Calculated properties

- Ta4SnAs5 (space group P1): r²SCAN+rVV10 magnetization M 0.0 Bohr magnetons per atom